Computed values

[DFT-r2SCAN] YHSe2, neutral vacancy on the Se sublattice (4-fold site) in a sheet, 32-atom supercell, elemental reference states: E_form = 4.81 eV
[PET-OMat-S (machine-learned potential)] Pt5Al (space group P-62m): Hill shear modulus = 18.96 GPa, VRH-averaged elastic modulus E = 55.30 GPa, elastic stiffness constant C11 = 268.4 GPa, elastic stiffness constant C12 = 240.5 GPa, elastic stiffness constant C13 = 171.5 GPa, elastic stiffness constant C33 = 293.1 GPa
[MACE-MPA-0 (machine-learned potential)] wolframite-type ScTaO4 (space group P2/c), Y substituting for Sc, 1 in 4: substitution energy E_sub = -0.12 eV
[DFT (LDA)] ordered Mg0.375Cd0.375Zn0.25O (space group C2/m), neutral vacancy on the O sublattice (site 3 of 4), 32-atom supercell, elemental reference states (remark: doubtful: it includes the strain energy of another functional's geometry): E_form = 3.93 eV